Simulation summary

LAK run on WMo2Te6, two-dimensional (2D) nanosheet (remark: doubtful: it includes the strain energy of another functional's geometry) finished: energy of mixing from MoTe2 and WTe2 as such sheets = -1.456 meV/atom